Calculated properties

- Mn3Nb2Ru3 (space group Cmmm): r²SCAN calculated energy gap 0.00 eV
- Cs2BaCd2Se4 (space group C2/m): ωB97X calculated energy gap 6.56 eV
- Hf5TaVC3 (space group P3m1): HSE calculated energy gap 0.00 eV
- Fe5Ir (space group Amm2), shear strain of +0.75% between the [100] and [001] directions: HSEsol calculated energy gap 0.00 eV
- C6H6N2O2 (space group Pna21), P = 4 GPa: r²SCAN+D3(BJ)-ATM (remark: doubtful: the cell isn't fully relaxed) calculated energy gap 2.81 eV
- TiVO4 (space group P212121): HSEsol (remark: doubtful) calculated energy gap 2.09 eV
- Li2CaGe (space group Fm-3m): HSEsol calculated energy gap 0.32 eV
- CoCrS2Br2, two-dimensional (2D) nanosheet: HSE calculated energy gap 1.40 eV
- Cs2CdSbH (space group P21/m), with the lattice vectors of Cs2CdAsH: HSE12s calculated energy gap 1.62 eV
- MgLa2NiIn (space group P4/mmm), shear strain of +1.5% between the [110] and [001] directions: HSE calculated energy gap 0.00 eV
- GaAl3As2P2 (space group Pm): LAK calculated energy gap 2.19 eV
- Ba2OsN2 (space group I4/mmm): HSE calculated energy gap 1.03 eV
- Na5InF8 (space group R-3m): LDA calculated energy gap 4.32 eV
- C16H4Cl4N4 (space group P-1), at 6 GPa: r²SCAN+D3(BJ)-ATM calculated energy gap 1.54 eV
- Ag2CuAu2 (space group I4mm): HSE calculated energy gap 0.00 eV
- LaErCu2Si2 (space group P-3m1): HSE calculated energy gap 0.00 eV
- C4Te6 (space group P21/c), P = 2 GPa: HSE06+D3(BJ) calculated energy gap 0.37 eV
- InSiO3 (space group P-31m): HSE calculated energy gap 3.31 eV
- Hf2SSeTe2 (space group Pmm2), P = 1.5 GPa: HSE calculated energy gap 0.00 eV
- Sr2ZrTiO6 (space group Fm-3m): GGA-PBEsol calculated energy gap 2.44 eV
- CdI2-type zirconium(IV) telluride, shear strain of +2.4% between the [11-20] and [1-100] directions: HSE06+D3(BJ) calculated energy gap 0.00 eV
- Sc2FeAlC (space group P4/mmm), at 12 GPa: HSE calculated energy gap 0.00 eV
- SbAs3Te6 (space group P21/m), (001)-plane biaxial strain: +3.6%: revTPSS calculated energy gap 0.30 eV
- CsMnBr3 (space group P63/mmc), -1% biaxial strain in the (0001) plane: r²SCAN (remark: not the ground state) calculated energy gap 2.25 eV